Simulation summary

DFT-r2SCAN gives indium on the aluminum sublattice at the As-core 30° Shockley partial dislocation in aluminum arsenide (No. 216) (Burgers vector 1/6⟨112⟩, line along ⟨110⟩, glide plane (111), core structure: glide set, with its core atoms paired along the line, one defect per 16.1 Å of line) a distance from In to its nearest atom (at the core, charge 0) of 2.59 Å, a Löwdin charge of In (at the core, charge 0) of 0.30 e, a distance of its best site from the core's centre (charge 0) of 3.3 Å and an excess Voronoi volume of its best site in the clean core (charge 0) of 5.1 %.